DFT results

DFT-r2SCAN run on orthorhombic BaSi2 finished: electronic part of the relative permittivity at the r²SCAN level = 10.32
DFT-r2SCAN run on chalcopyrite GaAlAs2 in I-42d finished: electronic part of the relative permittivity at the r²SCAN level = 9.64
DFT-r2SCAN run on epsilon-Ag2V4O11 finished: electronic part of the relative permittivity at the r²SCAN level = 6.71
DFT-r2SCAN run on monoclinic Ga11Si36C36SbN12 in #8 finished: electronic part of the relative permittivity at the r²SCAN level = 6.61